We ran r²SCAN on GaIn4As3P2 (space group R3m, No. 160) (at 1 GPa) and found that its softest optical mode frequency at q = 0 (negative if unstable) is 34.57 cm-1.